kotulskite (palladium monotelluride), ε_biax = +1.5% in the (0001) plane, all other strains zero by RPBE → calculated E_gap 0.00 eV [experiment: unstrained PdTe (NiAs type, P63/mmc): band gap 0 eV (a metal, no gap)]